Calculated properties

An O atom (bonded to 2 In and 1 Ga; to 3 In and 1 Ga without the defect; 3.25 Å from the defect) at interstitial H (charge +1; as a hydroxyl; nearest metals In at 2.6 Å, In at 2.7 Å, Ga at 3.0 Å, Ga at 3.0 Å and Zn at 3.4 Å) in amorphous InGaZnO4 was studied in LAK on r2SCAN geometries (remark: such values missed their lab check; a learned potential made the glass), where its oxygen-17 quadrupolar coupling C_Q equals 4.33 MHz.
N at the coincidence interface of Rh(111) with N-terminated TiN(111) (one solute atom per 1.00 nm², matched at 16:13 surface cells, rotated by 13.9°, TiN strained by -0.4% and -0.4%) was studied in r2SCAN (remark: not checked against measurements; an idealized interface, with no sites tried inside the TiN; the host has moments that may be an artifact), where its E_seg^FS, interstitial solute from bulk Rh to the TiN fracture surface (negative = bound) equals -0.99 eV.
A Cl atom (bonded to Hf, and to Co of the surface; one of 2 alike) of intact adsorbed HfCl4 on bare (0001)-oriented cobalt surface (coverage 1.19 × 10¹⁴ cm⁻²) was studied in r2SCAN on r2SCAN+rVV10 geometries, where its initial-state Bader charge of Cl (no core hole) equals -0.64 e, its Bader charge on Cl in the core-hole state, including the charge of the hole equals -0.03 e and its ΔN_Bader of the adsorbate (core-hole state minus ground state, overestimates charge transfer) equals 0.61.
B_i in monoclinic hafnium dioxide (charge +3, atom: Hf with 7 O at 2.02 to 2.28 Å and 1 B at 2.36 Å, 2.4 Å from the defect) was studied in r2SCAN, where its ground-state partial charge on hafnium from Bader analysis equals 2.61 e and its shift in the QTAIM atomic charge of Hf from its value in the defect-free crystal equals -0.04 e.
Within DD-r2SCAN + one-dimensional multiphonon theory with HSE06 coupling, Fe_Si in quartz (silicon dioxide) (No. 154) (total magnetization (μB): 4 for q = 0, 5 for q = -1, metastable minimum for q = -1) (remark: the carrier changes its orbital on the way; from an extrapolated curve; other routes probably dominate; depends on where the coupling is taken; such values missed their lab check badly, and real capture can be far faster) is found to have a direct NMP hole capture cross section, 300 K, charge state -1 of 1.7e-24 cm².
Within binary-encounter-Bethe (BEB) theory on Hartree-Fock orbitals with an ωB97M-V threshold, gaseous MoO2(acac) (name: (acetylacetonato)dioxomolybdenum) (remark: not checked against measurements; Hartree-Fock's electronic state may differ from DFT's) is found to have a total electron impact ionisation cross-section at 50 eV of 16.8 Å², a total electron impact ionisation cross-section at 70 eV of 18.7 Å², a total electron impact ionisation cross-section at 100 eV of 19.0 Å², a total electron impact ionisation cross-section at 200 eV of 16.1 Å², a total electron impact ionisation cross-section at 500 eV of 9.91 Å² and a total electron impact ionisation cross-section at 1000 eV of 6.13 Å².
Within RPBE, 6-atom Au nucleus on an Ir(111) substrate (before reaction with the surface) (remark: the same calculation in r2SCAN+rVV10 missed its lab check; a larger cell may hold a lower, longer shape) is found to have an energy of the heaped or upright form less the flat-lying form of 0.15 eV.
Within r2SCAN, an In atom (bonded to 6 O; 3.51 Å from the defect) at interstitial H (charge +1; as a hydroxyl; nearest metals Zn at 2.3 Å, Zn at 2.4 Å, Zn at 2.4 Å, In at 2.5 Å and Ga at 3.0 Å) in amorphous oxide with a metal composition of In:Ga:Zn = 4:2:3 (remark: such values missed their lab check, which had only other elements; a learned potential made the glass) is found to have a QCC C_Q for In-115 of 292 MHz and a quadrupolar asymmetry of 0.59.
Within rev-vdW-DF2, the Langmuir–Hinshelwood step SiH4* + Br* → SiH3* + HBr* on the (110) surface of Mo precovered with 6.2 Br per nm² (surface cell area 1.12 nm²) (remark: this method missed its lab check on clean surfaces' barriers; an adsorbed state may be short-lived; the barrier may be too high, as the path starts above the reactants' lowest state; only an estimate, as no saddle converged; further bonds break past the saddle) is found to have a transition-state energy relative to the separately adsorbed products of 0.81 eV.
An O atom (bonded to 2 In and 2 Zn; 3.73 Å from the defect) at an O vacancy (charge 0; the missing O was bonded to 1 In, 1 Ga and 1 Zn; nearest metals Ga at 1.5 Å, In at 1.7 Å, Zn at 2.0 Å, Ga at 3.1 Å and Zn at 3.5 Å) in amorphous In-Ga-Zn oxide (In:Ga:Zn = 2:1:1) was studied in r2SCAN (remark: not checked against measurements; a learned potential made the glass; with the core hole its sign may differ), where its O 1s XPS binding energy shift (initial-state approximation) referenced to the mean of all O sites in the defect-free film equals -0.05 eV and its initial-state contribution to the O 1s binding energy shift, referenced to the same atom with no defect present equals -0.17 eV.
the gas-phase reaction SiCl3OH → SiCl3O + H was studied in r2SCAN-D4//PBE0-D3(BJ) (remark: not checked against measurements), where its molar reaction enthalpy at 298 K equals 491.5 kJ mol⁻¹.
The removal of one surface atom as H2O(g) on OH-bearing a-Al2O3 + 0.9 HF(ads)/nm² in a rearranged geometry (1.11 nm² surface cell) was studied in RPBE//r2SCAN+rVV10 (remark: not checked against measurements; a rebuilt layer, which a real surface needn't reach; an upper bound; one patch of a glass that a learned potential made), where its removal energy at the easiest site found, with any ligands taken from the surface equals 0.56 eV.
Diffusion of interstitial N in dipalladium silicide (Pd2Si) (No. 189) was studied in PBEsol on rescaled r2SCAN geometries (remark: not checked against measurements), where its activation energy for migration along [001] neglecting zero-point energy equals 1.11 eV and its activation energy for migration parallel to [001] including r2SCAN zero-point energy equals 1.12 eV.
Interstitial F in ferroelectric LiTaO3 (R3c) was studied in HSE06 (remark: the guest may have taken a host atom's site), where its nearest-neighbour F–Li distance, charge state +3 equals 2.05 Å, its nearest-neighbour F–Li distance, charge state +2 equals 2.07 Å and its nearest-neighbour F–Li distance, charge state +1 equals 2.04 Å.
the first transition state in the aqueous oxidation of the Ge-Si bond of GeHF2-SiH3 (a cluster model of SiGe) by H2O2 (3 further explicit waters, etchant at 1 mol/L, multistep oxidation; at this point: Si-O forms and H transfer) was studied in B3LYP-D4/C-PCM, where its Ge–Si(leaving group) distance equals 2.583 Å and its magnitude of the imaginary wavenumber equals 502 1/cm.
The reaction Si2H6(g) → SiH3* + SiH3* (dissociative adsorption; the two halves go to the two atoms of one dimer) at whichever two nearby dimer atoms give the lowest path (bare Si and bare Si) on clean Ge(001)-2×1 terminated by a monolayer of Si (2.56 nm² surface cell) was studied in HSE06-D3(BJ)//r2SCAN+rVV10 (remark: r2SCAN+rVV10 missed its lab check on barriers; a lower path may exist), where its transition-state energy relative to the adsorbed state equals 0.73 eV, its transition state energy with respect to the isolated reactants equals -0.06 eV, its energy barrier of the reverse step equals 2.67 eV and its overall reaction barrier, maximum energy rise from any state to a subsequent state equals 0.73 eV.
Within RPBE//rev-vdW-DF2, Mo(NH3)Cl5* on the Mo/N-terminated β-Mo2N(001) surface (remark: the same calculation in rev-vdW-DF2 missed its lab check; some starts fell apart, so it may be short-lived) is found to have a ΔE_form (ref. Mo(s), HCl(g), NH3(g), H2(g)) of -4.22 eV.
Within HSE06 + Boltzmann transport with a constant mean free path, NbRh3 (P63/mmc) (r2SCAN structure) (remark: the same calculation in r2SCAN missed its lab check; may not be converged) is found to have an apparent carrier density 1/(e·abs(⟨RH⟩)) at 295 K of 3.57 ×10²² cm⁻³ and a Hall mobility μH at 295 K per nanometer of mean free path of 1.84 cm²/(V s).
Within ωB97M-V/SMD//B3LYP-D4, the second transition state in the aqueous cleavage of the Si-H bond of Si(OH)F2-H by water (3 further explicit waters, in pure water, associative path; at this point: Si-H breaks and 3 H transfers) is found to have a Si-H Wiberg bond order (bond to the leaving group) of 0.36, an intrinsic atomic orbital partial charge on the central silicon atom of 1.90 e and an IAO-derived partial atomic charge on the H being displaced of -0.27 e.
Within PBEsol, Sr-substituted Pbca HfO2 (antipolar orthorhombic), Sr/(all cations) = 3.12%, compensating O vacancy site fraction = 1.56% (εxx = εyy = +3% referred to the polar phase's (111) plane, this phase's own lowest-energy orientation, one SQS realization, Hf31SrO63) (remark: not checked against measurements) is found to have an energy relative to the polar orthorhombic Pca2_1 film of -2.3 meV per formula unit.
the aqueous reaction of water with the SiCN model cluster Si(CH3)3-NHSiH3 that breaks the Si–N bond (3 additional explicit water molecules, pure water, direct pathway without an adduct) was studied in PBE0-D3(BJ)/SMD//B3LYP-D4 (remark: this method missed its lab check), where its complexation free energy at 25 °C (reactant complex minus separated reactants) equals 15.8 kJ mol⁻¹, its free-energy barrier from the separated reactants for Si–O bond formation and Si–N bond cleavage with hydrogen transfer at 25 °C equals 121.7 kJ mol⁻¹ and its Gibbs energy ΔG of the post-reactive complex relative to the reactants at infinite separation (25 °C) equals -14.2 kJ mol⁻¹.
Within r2SCAN+rVV10, a free-standing (101) film of 4 cation layers cut from polar orthorhombic (Pca21) ZrO2 (polar axis c, with 1 × (F⁻ added on the positive face and O replaced by F on the negative face) per 37 Å² cell) (remark: the same calculation in HSE06 missed its lab check; the k-mesh can miss a band edge) is found to have a bulk-based ionization potential (IP) of the positive polar face of 7.16 eV and an IE from the bulk valence band edge (P⁻ face) of 7.85 eV.
Within r2SCAN+rVV10, brookite TiO2 with 2 Ca for Ti and 2 O vacancies in 8 formula units (lowest arrangement found, stress-free, space group P21) (remark: not checked against measurements; the brookite cell is probably only metastable; the brookite cell is partly reconstructed; the brookite cell's phonons weren't tested) is found to have an average distance from Ti to its bonded neighbors of 1.916 Å, an effective number of nearest neighbors around Ti of 5.1, an average distance from Ca to its bonded neighbors of 2.284 Å and an effective number of nearest neighbors around Ca of 4.8.
the gas-phase reaction CH2CO → CH2 + CO was studied in a collision-limit estimate on ωB97M(2)//PBE0-D3(BJ) with Lindemann falloff (remark: not checked against measurements; the products need a change of spin), where its log k upper limit (base 10, k in s⁻¹) at 300 °C and 100 Pa N2 equals -16.5.